According to optB88-vdW//rev-vdW-DF2, HfHCl2(ads) → HfHCl(ads) + Cl(ads) on HfN(100) with mixed Hf/N termination (remark: the same calculation in rev-vdW-DF2 missed its lab check) has an activation barrier relative to the adsorbed reactant of 0.67 eV.
At the r2SCAN+rVV10//rev-vdW-DF2 level, the reaction Cu(CH3C(O)CHC(CH2)O)(P(CH3)3)* → Cu(P(CH3)3)* + CH3C(O)CHC(CH2)O* on Al/Cu-terminated θ-CuAl2(101) (remark: the same calculation in rev-vdW-DF2 missed its lab check; the saddle has no imaginary mode on a rigid slab; DFT didn't follow the whole path; an earlier saddle may be higher) shows an activation barrier relative to the adsorbed reactant of 0.42 eV.